{"formula": "Fe2Co", "sg": "P-3m1", "case": "-3% biaxial strain in the (0001) plane", "xc": "GGA-PBEsol", "lowest zone-centre optic mode frequency (negative when imaginary) [cm-1]": 225.6}
{"formula": "Ti4Zn", "sg": "I4/mmm", "case": "+2.4% biaxial strain in the (100) plane, other dimensions held", "xc": "MACE-MPA-0 (machine-learned potential)", "energy difference ΔE with respect to the unstrained lattice [meV atom⁻¹]": 15.39, "average in-plane normal stress (+ tensile, − compressive) [GPa]": 5.844}
{"formula": "Zr3N4", "sg": "C2/m", "xc": "HSE", "theoretical minimum direct energy gap [eV]": 1.706, "experiment": "Zr3N4 (cubic Th3P4 type, I-43d): band gap = 1.6 eV (direct; spectroscopy combined with theory, soft X-ray spectroscopy)"}
{"formula": "tetragonal TiMo4Al3", "sg": "I4/mmm, no. 139", "xc": "GGA-PBEsol", "DOS near EF (about ±0.2 eV) [states/eV per atom]": 0.625}